DFT results

When hydrogen-occupied oxygen vacancy (one H) in a-In-Ga-Zn-O, metal atomic ratio In:Ga:Zn = 3:1:1 (Fermi level at the conduction band minimum, against ½O2 and ½H2) is calculated with r²SCAN (remark: a learned potential made the glass; not checked against measurements), the root-mean-square deviation of the formation energy from its site average, charge +1 is 0.40 eV.
We ran HSE06 (relaxed in HSE06) on Cl at an interstitial site in amorphous In-Ga-Zn oxide (In:Ga:Zn = 3:2:1 at. ratio) (Fermi level at the conduction band minimum, against ½Cl2) (remark: a learned potential made the glass; not checked against measurements) and found that its root-mean-square deviation of the formation energy from its site average, charge -1 is 0.45 eV.
We ran HISS on interstitial O in amorphous InGaZnO4 (cooled at 270 K/ps) (Fermi level at the conduction band minimum, against ½O2) (remark: a learned potential made the glass; not checked against measurements, and a related check on crystals missed) and found that its root-mean-square deviation of the formation energy from its site average, charge 0 is 0.24 eV and its root-mean-square deviation of the formation energy from its site average, charge -2 is 0.42 eV.
We ran HSE06 on H_i in a-In-Zn-O (In:Zn = 2:1) (Fermi level at the conduction band minimum, against ½H2) (remark: a learned potential made the glass; not checked against measurements) and found that its root-mean-square deviation of the formation energy from its site average, charge +1 is 0.23 eV.
We ran DD-PBE0 on H at an interstitial site in amorphous In-Ga-Zn oxide (In:Ga:Zn = 4:1:1 at. ratio) (Fermi level at the conduction band minimum, against ½H2) (remark: a learned potential made the glass; not checked against measurements) and found that its root-mean-square deviation of the formation energy from its site average, charge +1 is 0.18 eV and its SD over sites of the formation energy E_f in the -1 charge state (non-hydride configurations excluded at -1) is 0.29 eV.
We ran HISS on O at an interstitial site in amorphous In-Ga-Zn oxide (In:Ga:Zn = 1:3:2 at. ratio) (Fermi level at the conduction band minimum, against ½O2) (remark: a learned potential made the glass; not checked against measurements, and a related check on crystals missed) and found that its root-mean-square deviation of the formation energy from its site average, charge 0 is 0.23 eV and its root-mean-square deviation of the formation energy from its site average, charge -2 is 0.37 eV.
When Cl at an interstitial site in amorphous In-Ga-Zn oxide (In:Ga:Zn = 5:1:3 at. ratio) (Fermi level at the conduction band minimum, against ½Cl2) is calculated with DD-PBE0 (remark: a learned potential made the glass; not checked against measurements), the root-mean-square deviation of the formation energy from its site average, charge -1 is 0.41 eV.
When interstitial H in amorphous In-Zn oxide (In:Zn = 5:1) (Fermi level at the conduction band minimum, against ½H2) is calculated with r²SCAN (remark: a learned potential made the glass; not checked against measurements), the root-mean-square deviation of the formation energy from its site average, charge +1 is 0.23 eV and the SD over sites of the formation energy E_f in the -1 charge state (non-hydride configurations excluded at -1) is 0.37 eV.